First-principles data

Crystal; Symmetry; Case; Theory; Remark; Defect formation energy [eV]
triclinic Bi3Fe3O12PbTi; P1, triclinic; v_O (q = 0) defect (site 12 of 12), 40-atom supercell, referenced to the pure elements; PBEsol; not the ground state; 3.46